First-principles data

crystal & symmetry & case & theory & remark & result \\
\hline
ScTiMn$_4$ & F-43m, No. 216 & neutral Sc vacancy ($\mathrm{V_{Sc}}$), 24-atom cell & PBEsol+DMFT & - & largest long-lived d-shell local moment in the paramagnetic state 0.957 μ_B; maximum equal-time d-shell moment 2.303 μ_B \\
Mn$_5$Si$_3$ & P6$_3$/mcm, No. 193 & - & PBEsol+DMFT & - & largest long-lived d-shell local moment in the paramagnetic state 0.996 μ_B; maximum equal-time d-shell moment 2.176 μ_B \\
Ti$_5$In$_2$Bi & I4/mmm, No. 139 & (100) slab, 6.3 Å film & PBEsol+DMFT & - & largest long-lived d-shell local moment in the paramagnetic state 0.517 μ_B; maximum equal-time d-shell moment 1.768 μ_B; quasi-particle mass in units of the bare band mass 1.394 \\
IrNi$_3$Si$_2$ & Pmc2$_1$, No. 26 & - & PBEsol+DMFT & - & largest long-lived d-shell local moment in the paramagnetic state 0.024 μ_B; maximum equal-time d-shell moment 0.970 μ_B \\
RhNi$_3$ & - & film with its surfaces parallel to the (100) planes, about 8 Å thick ({0001} on the underlying hexagonal axes) & PBEsol+DMFT & - & largest long-lived d-shell local moment in the paramagnetic state 0.461 μ_B; maximum equal-time d-shell moment 1.236 μ_B; quasi-particle mass in units of the bare band mass 2.060 \\
Ti$_3$Al$_7$ & P-1, No. 2 & neutral Al-on-Ti antisite defect ($\mathrm{Al_{Ti}}$) (next to 10 Al and 2 Ti), 30-atom cell & PBEsol+DMFT & - & largest long-lived d-shell local moment in the paramagnetic state 0.165 μ_B; maximum equal-time d-shell moment 1.659 μ_B \\
Ti$_2$FeCoSb$_2$ & I-42d, No. 122 & - & PBEsol+DMFT & - & largest long-lived d-shell local moment in the paramagnetic state 0.798 μ_B; maximum equal-time d-shell moment 1.798 μ_B; quasi-particle mass in units of the bare band mass 1.648 \\
Fe$_6$Ge$_2$P & P-62m, No. 189 & (10-10) slab, 10.9 Å film & PBEsol+DMFT & - & largest long-lived d-shell local moment in the paramagnetic state 2.317 μ_B; maximum equal-time d-shell moment 2.598 μ_B \\
TaNb$_2$Al & P4/mmm, No. 123 & (110) slab, 11.9 Å film & PBEsol+DMFT & - & largest long-lived d-shell local moment in the paramagnetic state 0.170 μ_B; maximum equal-time d-shell moment 1.787 μ_B; quasi-particle mass in units of the bare band mass 1.082 \\
Sr2FeNbO6 & P21/c & - & PBEsol+DMFT & not the ground state & largest long-lived d-shell local moment in the paramagnetic state 4.676 μ_B; maximum equal-time d-shell moment 4.707 μ_B \\
Y$_2$IrNiB$_2$N$_2$ & P-4m2, No. 115 & neutral Ir vacancy ($\mathrm{V_{Ir}}$), 32-atom cell & PBEsol+DMFT & - & largest long-lived d-shell local moment in the paramagnetic state 0.038 μ_B; maximum equal-time d-shell moment 1.045 μ_B \\
TiTaCo$_2$Al$_4$ & P4mm, No. 99 & Zn substitutional on Al ($\mathrm{Zn_{Al}}$) (next to 4 Co and 4 Ti), 25% Zn & PBEsol+DMFT & - & largest long-lived d-shell local moment in the paramagnetic state 0.242 μ_B; maximum equal-time d-shell moment 1.661 μ_B \\